Q: What does r2SCAN+rVV10 give for the reaction O-H* + MoCl5 → O-MoCl4* + HCl on methylated amorphous SiO2 (a model of SiOCH), with 2.8 Si-CH3 and 1.4 OH per nm² (1.45 nm² cell) (remark: one patch of a glass that a learned potential made; the slab may have a lower form)?
A: The Mo-O distance of the bond formed in the reaction, in the product geometry is 1.80 Å.

Task: estimate the r2SCAN+rVV10 result for the reaction MoCl5 → MoCl4* + Cl* (dissociative adsorption) on clean monoclinic HfO2(-111) (1.31 nm² surface cell).
Answer: Mo–O distance for the bond formed in the reaction, in the product 1.75 Å and Cl–Hf distance for the bond formed in the reaction, in the product 2.40 Å

Task: estimate the r2SCAN+rVV10 result for the reaction O-H* + O-MoF5* → (O)2MoF4* + HF (later ligand exchange; following O-H* + MoF6 → O-MoF5* + HF; the grafted Mo is bonded to one O of the surface) on hydroxylated α-Al2O3(0001) with 15.3 bridging OH/nm² (1.37 nm² surface cell).
Answer: Mo–O distance for the bond formed in the reaction, in the product 1.80 Å